First-principles data

compound; symmetry; case; theory; result; experiment
Cu2MgIn2S5; C2221; -; r2SCAN; "theoretical density 4.18 g/cm^3; formation energy with respect to competing phases 12 meV per atom; E_coh 3.74 eV atom⁻¹"; -
orthorhombic AsGaS3; Cmc21; -; rev-vdW-DF2; theoretical density 3.68 g/cm^3; -
MgCo4(TeO3)4Cl2; C2/c; -; r2SCAN+U+rVV10; "theoretical density 5.02 g/cm^3; formation energy with respect to competing phases 3 meV per atom"; -
Ca2ZnGa3; Cm; -; r2SCAN; "theoretical density 4.73 g/cm^3; formation energy with respect to competing phases 0 meV per atom; E_coh 2.91 eV atom⁻¹; DOS(E_F) 0.31 per eV per atom"; -
tetragonal AgRh2Zn3; P4/mmm; -; r2SCAN; "theoretical density 10.08 g/cm^3; E_coh 3.38 eV atom⁻¹; DOS(E_F) 0.235 per eV per atom"; -
ScFe4Al8; I4/mmm; -; r2SCAN; "theoretical density 4.36 g/cm^3; formation energy with respect to competing phases -32 meV per atom; E_coh 4.33 eV atom⁻¹; DOS(E_F) 0.45 per eV per atom"; -
Cu3Mo2O9; Pnma; -; r2SCAN; "theoretical density 4.51 g/cm^3; formation energy with respect to competing phases 10 meV per atom; E_coh 4.98 eV atom⁻¹"; -
monoclinic CaCoSi2; P21/m; -; r2SCAN; "theoretical density 3.93 g/cm^3; formation energy with respect to competing phases 17 meV per atom; E_coh 4.56 eV atom⁻¹; DOS(E_F) 0.31 per eV per atom"; -
Ba4Si3Br2; P21/m; -; r2SCAN+rVV10; "theoretical density 4.33 g/cm^3; formation energy with respect to competing phases 91 meV per atom; E_coh 4.08 eV atom⁻¹; DOS(E_F) 0.18 per eV per atom"; -
orthorhombic BiCsLi2; Pmmn; -; r2SCAN+rVV10; "theoretical density 4.48 g/cm^3; formation energy with respect to competing phases -22 meV per atom; E_coh 2.26 eV atom⁻¹"; -
orthorhombic Co2H6Sr; Pmma; -; r2SCAN; "theoretical density 4.35 g/cm^3; formation energy with respect to competing phases 65 meV per atom; E_coh 3.06 eV atom⁻¹; DOS(E_F) 0.15 per eV per atom"; -
monoclinic CdLiO2Rb; C2/m; -; r2SCAN; "theoretical density 5.01 g/cm^3; formation energy with respect to competing phases 3 meV per atom; E_coh 3.29 eV atom⁻¹"; -
monoclinic Ga4Ge2Mn3; C2; -; r2SCAN; "theoretical density 7.22 g/cm^3; formation energy with respect to competing phases 131 meV per atom; E_coh 3.23 eV atom⁻¹; DOS(E_F) 0.43 per eV per atom"; -
orthorhombic Ni2RhSc6; Immm; -; r2SCAN; "theoretical density 4.80 g/cm^3; formation energy with respect to competing phases 10 meV per atom; E_coh 4.77 eV atom⁻¹; DOS(E_F) 0.84 per eV per atom"; -
cubic HfMoNb2; F-43m; -; r2SCAN; "theoretical density 10.58 g/cm^3; formation energy with respect to competing phases 117 meV per atom; E_coh 6.17 eV atom⁻¹; DOS(E_F) 1.40 per eV per atom"; -
Ni9Si2Sb; P4/mmm; -; r2SCAN; "theoretical density 8.79 g/cm^3; formation energy with respect to competing phases 27 meV per atom; E_coh 4.79 eV atom⁻¹; DOS(E_F) 0.33 per eV per atom"; -
tetragonal CuGaMnSe3; I-42d; -; r2SCAN+rVV10; "theoretical density 5.24 g/cm^3; formation energy with respect to competing phases 17 meV per atom; E_coh 3.79 eV atom⁻¹"; -
trigonal Cr4TiZr; P-3m1; -; r2SCAN; "theoretical density 6.65 g/cm^3; formation energy with respect to competing phases 153 meV per atom; E_coh 3.90 eV atom⁻¹; DOS(E_F) 0.63 per eV per atom"; -
tetragonal Cu4S4Ti; I-42m; -; r2SCAN; "theoretical density 4.62 g/cm^3; formation energy with respect to competing phases -51 meV per atom; E_coh 4.29 eV atom⁻¹"; -
monoclinic Cl7CsSc2; P21/m; -; r2SCAN+rVV10; "theoretical density 2.83 g/cm^3; formation energy with respect to competing phases 19 meV per atom; E_coh 4.35 eV atom⁻¹"; -
α-LiMgP; -; -; r2SCAN+rVV10; "theoretical density 1.94 g/cm^3; formation energy with respect to competing phases -91 meV per atom; E_coh 3.22 eV atom⁻¹"; -
monoclinic F5InMg; C2/c; -; r2SCAN+rVV10; "theoretical density 4.29 g/cm^3; formation energy with respect to competing phases 27 meV per atom; E_coh 4.53 eV atom⁻¹"; -
clinopyroxene GeMgO3; -; -; r2SCAN; "theoretical density 4.43 g/cm^3; E_coh 5.17 eV atom⁻¹"; GeMgO3 (ilmenite, R-3): density = 4.97 g/cm³
wolframite-type MoNiO4; -; -; r2SCAN+U; "theoretical density 5.69 g/cm^3; formation energy with respect to competing phases -65 meV per atom"; -
orthorhombic CrO3Sm; Pnma; -; r2SCAN+U; "theoretical density 7.34 g/cm^3; formation energy with respect to competing phases -99 meV per atom"; density = 7.352 g/cm³ (perovskite, from unit-cell volume)
trigonal AlFe8Ta2Ti; P3m1; -; r2SCAN; "theoretical density 9.32 g/cm^3; formation energy with respect to competing phases 38 meV per atom; E_coh 5.26 eV atom⁻¹; DOS(E_F) 0.64 per eV per atom"; -
triclinic C3H5NS2; P-1; -; r2SCAN+rVV10; "theoretical density 1.67 g/cm^3; formation energy with respect to competing phases 146 meV per atom; E_coh 4.24 eV atom⁻¹"; -
Y4Ni3Sn4; R3; -; r2SCAN; "theoretical density 6.72 g/cm^3; formation energy with respect to competing phases 249 meV per atom; E_coh 4.44 eV atom⁻¹; DOS(E_F) 0.56 per eV per atom"; -
orthorhombic Al3SiSr2; Pmm2; -; r2SCAN; "theoretical density 2.95 g/cm^3; formation energy with respect to competing phases 13 meV per atom; E_coh 3.55 eV atom⁻¹; DOS(E_F) 0.31 per eV per atom"; -
tetragonal CrO4Pt; I41md; -; r2SCAN; "theoretical density 8.46 g/cm^3; formation energy with respect to competing phases -3 meV per atom; E_coh 4.83 eV atom⁻¹; DOS(E_F) 0.31 per eV per atom"; -
orthorhombic S3Sc4Te; Cmmm; NM calculation; r2SCAN; "theoretical density 4.27 g/cm^3; E_coh 5.27 eV atom⁻¹; DOS(E_F) 0.472 per eV per atom"; -
chalcopyrite As2BeSn; -; -; r2SCAN; "theoretical density 5.17 g/cm^3; formation energy with respect to competing phases -73 meV per atom; E_coh 3.43 eV atom⁻¹"; -